First-principles data

[rev-vdW-DF2] Pb₈SSe₆Te in P2/m (remark: doubtful: it includes the strain energy of another functional's geometry): enthalpy of mixing ΔH_mix from the R-3m end members Pb₄SSe₃ and Pb₄TeSe₃ = 7.930 meV/atom